Calculated properties

With DFT (r2SCAN), we obtain for hexagonal ScCr2B6 (P6/mmm, no. 191) a magnetic moment at the Sc site of -0.13 Bohr magnetons, a magnetic moment at the Cr site of 1.86 Bohr magnetons and a magnetic moment at the B site of -0.03 Bohr magnetons.
With DFT (r2SCAN), we obtain for Ag6PuF12 (R-3) a magnetic moment at the Ag site of -0.22 Bohr magnetons and a magnetic moment at the Pu site of 3.48 Bohr magnetons.
With r2SCAN+rVV10, we obtain for rhombohedral Li4Sc3NpTe8 (R-3m, no. 166) a magnetic moment at the Np site of 3.75 Bohr magnetons.
Calculations on monoclinic Li3Mn2HfSe6 (C2/m, no. 12) with DFT (r2SCAN) yield a magnetic moment at the Mn site of 4.23 Bohr magnetons and a magnetic moment at the Hf site of 0.04 Bohr magnetons.